Simulation summary

HfCl4 adsorbed on a full inhibitor layer of acetylacetone (enol) (bound by Hacac → C5H7O2* + ½ H2; 3.3 per nm²), less one molecule per cell, on clean Mo(110) (supercell area of 1.54 nm²) was studied in r2SCAN+rVV10, where its d<sub>min</sub>(Hf_molecule–Mo_surface) equals 3.10 Å, its d<sub>min</sub>(Cl_molecule–Mo_surface) equals 2.50 Å, its shortest Hf–O distance between the molecule and an inhibitor (Hf in the molecule, O in the inhibitor) equals 2.18 Å, its precursor Hf height above the top non-hydrogen atom of the undisturbed layer equals -0.2 Å and its net Bader charge on the adsorbed molecule equals -0.30 e.